Calculated properties

formula & symmetry & system & theory & result & measured \\
\hline
Co2 O5 Rb2 & R$\bar{3}$m & - & r2SCAN+U & theoretical density 3.06 g/cm³ & - \\
Cl1 I1 Pd1 & P$\bar{1}$ & - & r2SCAN+rVV10 & theoretical density 5.27 g/cm³; decomposition energy (negative if stable) 37 meV per atom; cohesive energy (E$_{coh}$) 2.86 eV per atom & - \\
Ba1 O3 Pt1 & P6$_3$/mmc & - & PBE & theoretical density 8.01 g/cm³; decomposition energy (negative if stable) -33 meV per atom; cohesive energy (E$_{coh}$) 4.86 eV per atom & - \\
LaB3O6 & C2/c & - & r²SCAN & theoretical density 4.20 g/cm³; decomposition energy (negative if stable) 2 meV per atom; cohesive energy (E$_{coh}$) 6.93 eV per atom & density 4.18 g/cm³ (monoclinic, single crystal) \\
Te1 Ti3 & Pm$\bar{3}$n & NM calculation & r²SCAN & theoretical density 6.48 g/cm³; cohesive energy (E$_{coh}$) 4.45 eV per atom; density of states at the Fermi level 1.451 per eV per atom & - \\
Cs2 Nb1 Pb2 Sn3 & Cmcm & - & r²SCAN & theoretical density 5.23 g/cm³; decomposition energy (negative if stable) 95 meV per atom; cohesive energy (E$_{coh}$) 3.10 eV per atom; density of states at the Fermi level 0.57 per eV per atom & - \\
LaYCu2Te4 & C2/m & - & PBEsol & theoretical density 6.60 g/cm³; density of states at the Fermi level 0.12 per eV per atom & - \\
Sr3SiO & Pnma & - & r2SCAN+rVV10 & theoretical density 4.03 g/cm³; decomposition energy (negative if stable) -24 meV per atom; cohesive energy (E$_{coh}$) 4.23 eV per atom & - \\